[LAK on r2SCAN geometries] amorphous phase of In-Ga-Zn-O with 2:1:1 cation stoichiometry, Ga atom (bonded to 4 O; to 5 O without the defect; 3.95 Å from the defect) at an O vacancy (charge +2; the missing O was bonded to 4 In; nearest metals In at 2.1 Å, In at 2.5 Å, In at 2.6 Å, In at 2.7 Å and Zn at 3.6 Å) (remark: such values missed their lab check; a learned potential made the glass): ⁷¹Ga quadrupolar coupling constant C_Q = 22.3 MHz
[LAK on r2SCAN geometries] amorphous In-Ga oxide (In:Ga = 3:1), Ga atom (with a share of the trapped electrons; neighbours O at 1.85, 1.88 and 1.93 Å; nearest metal In at 2.56 Å; 4.25 Å from the defect) at interstitial H (charge -1; as a hydroxyl; nearest metals In at 2.7 Å, In at 2.7 Å, In at 2.7 Å, Ga at 2.8 Å and In at 3.2 Å) (remark: such values missed their lab check; a learned potential made the glass; metals trap two of the electrons, and in HSE06 such forms are almost never as stable as charge +1; includes a lasting rearrangement of the glass): ⁷¹Ga quadrupolar coupling constant C_Q = -14.0 MHz, asymmetry parameter η of the electric field gradient tensor = 0.45